rev-vdW-DF2 on r2SCAN+rVV10 geometries predicts that the reaction Si-O + H2 → Si-H + H-O of one molecule with one Si-O bond in fluorine-doped silicate glass (SiOF) with 7 at% F (Si36F8O68 supercell) (at one 1.62 Å bond picked as typical, with the attacked Si bonded to 4 O, and the leaving O to 2 Si at an angle of 128° to the bond) (remark: barely checked against measurements; the glass is a bond-switching model; probably about 0.2 eV too low, to judge by coupled cluster on molecules; a higher saddle may lie on the way) has a barrier height ΔE‡ relative to the infinitely separated molecule and glass of 2.57 eV and a reaction barrier measured from the molecule's most stable state beside the bond of 2.71 eV.

rev-vdW-DF2//r2SCAN+rVV10 gives the reaction [C5H7O2]* + Hf(NEtMe)4 → NEtMe* + [C5H7O2]Hf(NEtMe)3 (Hf(NEtMe)4 = tetrakis(ethylmethylamido)hafnium) at a full inhibitor layer of acetylacetone (enol) (bound by Hacac + NH2* → C5H7O2* + NH3; 3.4 per nm²) on amorphous Si3N4 film surface with NH2 and NH site densities of 4.3 and 4.3 nm⁻², respectively (1.16 nm² cell) (remark: not checked against measurements; from a constrained structure, not a true saddle; its edge-sharing tetrahedra may be unusually reactive; one patch of a glass that a learned potential made; other bonds change too; the slab has a lower form) an ETS relative to the separated reactants of 5.20 eV and an activation barrier from the adsorbed state of 5.92 eV.